Within r2SCAN, hexagonal CrTaGe (P-62m, no. 189) is found to have a shear elastic modulus of 91.1 GPa, a modulus of elasticity of 229 GPa, a Poisson ratio of 0.26, a volumetric mass density of 11.1 g/cm3, a B of 151 GPa and a universal anisotropy of 0.66.